## MgO [Fm-3m], Au substituting for Mg, 6.25% Au
DFT-r2SCAN results
net spin magnetic moment per cell: 1 Bohr magnetons
maximum atom-resolved spin moment: 0.499 Bohr magnetons

## InGa3Se2S2 [P3m1], As_Se (site 1 of 2), 1 in 8
vdW-DF results
remark: doubtful: the moment doesn't fit the electron count, so bands are partly filled on this k-mesh
net spin magnetic moment per cell: 0.551 Bohr magnetons
maximum atom-resolved spin moment: 0.100 Bohr magnetons

## Hf3ZrO8 [Pmm2], V_Hf⁰ (site 1 of 2), 24-atom cell
DFT-PBE results
net spin magnetic moment per cell: 4 Bohr magnetons
maximum atom-resolved spin moment: 0.748 Bohr magnetons

## CdZn5S3Se3 [P3m1], P substituting for S (site 2 of 3), 1 in 9
DFT-PBEsol results
remark: doubtful
net spin magnetic moment per cell: 0.454 Bohr magnetons
maximum atom-resolved spin moment: 0.039 Bohr magnetons